DFT results

Task: estimate the ωB97M-V//ωB97X-D3(BJ) result for the breakup of the free PdCl⁺ molecular ion into atomic palladium and Cl⁺ (remark: not checked against measurements).
Answer: reaction energy for dissociation at 0 K 5.99 eV

Q: What does PBEsol on HSE06 geometries give for F on O's site in HfSiO4 in I41/amd (charge 0, spin 1/2, about Cs symmetry, nucleus: Hf with 8 O at 2.11 to 2.26 Å, 4.82 Å from the atom with the most spin) (remark: this charge is never the stable one; the isotropic part lacks core polarization)?
A: The A_iso(¹⁷⁷Hf) is 20.4 MHz and the ¹⁷⁷Hf dipolar HFC A_dip (A∥ = A_iso + 2A_dip) is 1.39 MHz.

Q: What does transition-state theory on PBEsol with r²SCAN+rVV10's prefactor give for an isolated Mo adatom on Cu(100) whose top layer contains Pt at a fraction of 1/4 (remark: not checked against measurements; functionals disagree on its spin; the added element's arrangement is assumed; the prefactor is assumed, and may be tenfold off)?
A: The per-path rate constant for adatom exchange with a surface atom at 25 °C is 38000 s⁻¹, the per-path rate constant for adatom exchange with a surface atom at 100 °C is 1.5e+06 s⁻¹, the per-path rate constant for adatom exchange with a surface atom at 250 °C is 9.3e+07 s⁻¹ and the per-path rate constant for adatom exchange with a surface atom at 400 °C is 9.4e+08 s⁻¹.

Q: What does HSE06 on r²SCAN geometries give for an O atom (neighbours Ga at 1.81 Å (which has 4 O), Zn at 1.98 Å (5 O), In at 2.09 Å (5 O); 2.96 Å from the defect) at an O vacancy (charge +2; the missing O was bonded to 3 In and 1 Ga; nearest metals Ga at 2.1 Å, In at 2.3 Å, In at 2.4 Å, In at 2.8 Å and Zn at 2.9 Å) in a-InGaZnO (In:Ga:Zn = 3:2:1) (remark: such values missed their lab check; a learned potential made the glass; includes a lasting rearrangement of the glass; the sign means little, as η is near 1)?
A: The oxygen-17 quadrupolar coupling C_Q is -5.07 MHz and the quadrupolar asymmetry is 0.91.

Q: What does GGA-PBEsol give for a Co-for-Si substitution in TiSi2 in Cmcm (4c Si position, closest atom Si at 2.51 Å) (remark: not checked against measurements)?
A: The E_f − E_f,min for Co sites, Ti-rich limit bounded by zero native defect formation energy is 0.00 eV, the E_f − E_f,min for Co sites, Si-rich limit bounded by zero native defect formation energy is 0.85 eV and the formation energy relative to the most stable Co site, at the midpoint of the chemical potential range is 0.00 eV.

Q: What does HSE06 give for Sc-doped wurtzite GaN with Sc on 25% of cation sites (zero pressure, one Ga36Sc12N48 SQS) (remark: not checked against measurements)?
A: The longitudinal acoustic velocity along c (open circuit) is 7.41 km s⁻¹.

Task: estimate the RPBE-D3//r²SCAN+rVV10 result for the N adatom on mixed OH/H2O-terminated GaN(0001), 3:1 OH:H2O on the top Ga atoms (at an adsorbate coverage of 0.95 per square nanometre) (remark: not checked against measurements; the slab has an unscreened polarization field; the surface is metastable, as it has a lower form; at best metastable, as a reacted form is lower in r2SCAN+rVV10; a bond of the surface opens).
Answer: energy of adsorption, negative when adsorption is favorable -1.05 eV and adsorption energy using one-half the total energy of free N2 as the zero 4.01 eV

Q: What does a collision-limit estimate on PBE0-D3(BJ) give for the gas-phase reaction Zn(Me-amd)2 → Zn(Me-amd) + Me-amd (Me-amd: N,N'-dimethylacetamidinato) (remark: not checked against measurements)?
A: The upper limit of log10 k∞ (k∞ in s⁻¹) at 200 °C is -18.0, the upper limit of log10 k∞ (k∞ in s⁻¹) at 300 °C is -11.3 and the upper limit of log10 k∞ (k∞ in s⁻¹) at 400 °C is -6.6.